Calculated properties

| crystal | symmetry | case | experimental value | method | remark | result |
|---|---|---|---|---|---|---|
| the reaction MoHCp2* → MoH(Cp)* + (Cp)* on Si-terminated Mo3Si(110) | - | - | - | rev-vdW-DF2 | this method puts whole depositions too far uphill | reaction energy (each species adsorbed separately) -1.16 eV |
| the gas-phase ion-pair formation e⁻ + GaCl2(SMe) → GaCl2⁻ + SMe⁺ + e⁻ | - | - | - | PBE0-D3(BJ)//ωB97X-D3(BJ) | not checked against measurements | thermochemical threshold energy at 0 K 9.33 eV |
| amorphous Al₂O₃ film surface with an areal OH density of 7.2/nm² | - | reaction O-H* + MoCl5 → O-MoCl4* + HCl at a full inhibitor layer of butyl(dimethylamino)dimethylsilane (bound by SiMe2(nBu)(NMe2) + H* → SiC6H15* + C2H7N; 2.7 per nm²), surface cell area 1.11 nm² | - | HSE06-D3(BJ)//r2SCAN+rVV10 | not checked against measurements; a higher saddle may lie on the way; from a constrained structure, not a true saddle; one patch of a glass that a learned potential made; the slab has a lower form | transition-state energy (relative to the separated reactants) 2.50 eV; activation barrier (from the adsorbed state) 3.22 eV; shift of the transition-state energy by the inhibitor (inhibited less uninhibited surface, each at its best site) 3.95 eV |
| diamond cubic Si | Fd-3m | Se on Si's site next to a vacancy of Si, charge -1, spin 1/2, about Cs symmetry, nucleus: Si with 4 Si at 2.36 to 2.40 Å, 4.12 Å from the atom with the most spin, mean of 2 alike | - | r2SCAN on HSE06 geometries | sensitive to the k-mesh | net spin on the atom (in its Voronoi cell) 0.034 electrons |
| gas-phase dissociative electron attachment e⁻ + LiCp → Li + Cp⁻ | - | - | - | CCSD(T)//ωB97X-D3(BJ) | not checked against measurements | thermochemical threshold energy at 0 K 1.88 eV |
| V_O defect in the interface region of a-HfO₂ on a-InGaZn₄O₇ | - | 5.1 Å from interface 2 in a-InGaZn₄O₇, coordinated by 2 Ga and 2 Zn | - | HSE06 | one site in one model; a metastable level; the glass itself may hold the carrier; the defect moves or rebonds away from this site; this method missed its lab check | transition level above valence band of amorphous InGaZn4O7 (+1/0) 1.77 eV; transition level below conduction band of amorphous InGaZn4O7 (+1/0) 0.70 eV; transition level above valence band of amorphous HfO2 (+1/0) 1.80 eV; transition level below conduction band of amorphous HfO2 (+1/0) 3.75 eV |
| one Ar atom on free-standing monolayer h-BN with a triangular nine-atom hole (six B and three N) whose 9 rim atoms each carry one H | - | - | - | r2SCAN+rVV10 | r2SCAN+rVV10 missed its lab check on the few such cases measured | energy relative to the free gas (at the transition state for passing through) 0.064 eV; adsorption energy (in its physisorption well, negative if bound) -0.127 eV; barrier to pass through the sheet from its physisorption well 0.191 eV |
| ZrSi2 | Cmcm | (021) surface, outer planes as cut: Si/Si/Si/Zr at depths of 0.0/0.9/1.3/2.0 Å, axes: 3.7 × 14.8 × 3.7 Å | ZrSi2 (Cmcm): work function 3.8 eV (298 K) | rev-vdW-DF2 | not checked against measurements; the surface reconstructs far from this termination | work function 4.65 eV |
| isolated slab with 5 metal-atom layers built from bulk P21/c HfO₂ in the (111) orientation | - | HF adsorbed on both faces, 1 per 49 Å² on each | - | r2SCAN+rVV10 | not checked against measurements; sensitive to the arrangement of H; the k-mesh can miss a band edge | electron affinity (from the bulk band edge, mean of both faces) 3.18 eV |
| amorphous Ga-Zn oxide (Ga:Zn = 1:1) | - | H atom (neighbours Zn at 1.69 Å (which has 3 O), Zn at 1.69 Å (3 O); nearest O at 2.68 and 2.79 Å) at an O vacancy holding one H (charge 0; as H on metal; the missing O was bonded to 2 Ga and 2 Zn; nearest metals Zn at 1.9 Å, Zn at 2.0 Å, Ga at 2.4 Å, Ga at 2.4 Å and Zn at 3.1 Å) | - | LAK on r2SCAN geometries | a learned potential made the glass; this form is never the stable one in HSE06 | net s spin on the atom (in its PAW sphere) 0.002 electrons |
| gas-phase reaction [Zn(OMe)2]2 → 2 Zn(OMe)2 | - | - | - | ωB97M(2)//PBE0-D3(BJ) | not checked against measurements | dissociation enthalpy at 298 K 169.4 kJ/mol |
| β-Si₃N₄(0001) termination carrying 6.0 NH₂ + 6.0 NH per nm² | - | surface N atom (bonded to 2 H and Si, and to Al of the adsorbate; donating an H bond to N; level with the adsorbate-free surface's top heavy atom; one of 2 alike) beside the adsorbed product of the step N-H* + AlMe2Cl → N-AlMeCl* + CH4, coverage 0.67 × 10¹⁴ cm⁻² | - | PBEsol ΔSCF on r2SCAN+rVV10 geometries | its lab check passed, but had no case like this; the product may have lower forms | core-level N 1s binding energy (from the vacuum level of the adsorbate-free surface, calibrated to one measured line) 402.77 eV; core-level N 1s binding-energy shift (relative to the substrate's own line) 2.22 eV |